First-principles data

crystal & space group & system & functional & remark & result \\
\hline
TaCu2Al & P4/mmm, tetragonal & - & DFT-HSE06 & - & mean Fermi velocity 7.115 10⁵ m/s; shear modulus (Hill average) 77.60 GPa; Young's modulus (Hill average) 199.3 GPa; elastic constant C11 250.2 GPa; elastic constant C12 104.8 GPa; elastic constant C13 126.1 GPa \\
AuSnSb & F-43m, cubic & - & DFT (LDA) & - & mean Fermi velocity 7.099 10⁵ m/s \\
AgCu & P4/mmm, tetragonal & -1% uniaxial deformation along [100] & MN12-SX & doubtful & mean Fermi velocity 14.79 10⁵ m/s \\
MnFe2Si & Fm-3m, cubic & - & DFT-PBEsol & - & mean Fermi velocity 1.343 10⁵ m/s; spin polarisation near the Fermi level 98.08 %; elastic constant C11 288.7 GPa; elastic constant C12 253.2 GPa; elastic constant C44 185.3 GPa; largest spin moment on one atom 2.429 μB \\
PtCu3 & Pm-3m & +1% biaxial strain in the (110) plane & DFT (LDA) & doubtful & mean Fermi velocity 5.183 10⁵ m/s \\
Sr2PtLi & R3m, rhombohedral & - & DFT-r2SCAN & doubtful & mean Fermi velocity 4.383 10⁵ m/s \\
BaAu2 & P6/mmm, hexagonal & at the lattice parameters of BaGe2 & DFT-PBEsol & doubtful & mean Fermi velocity 5.206 10⁵ m/s \\
Ti & P6/mmm & +1% uniaxial strain along [0001] & DFT-r2SCAN & - & mean Fermi velocity 2.223 10⁵ m/s; energy relative to the unstrained cell 1.387 meV/atom; uniaxial stress, positive in tension 2.451 GPa \\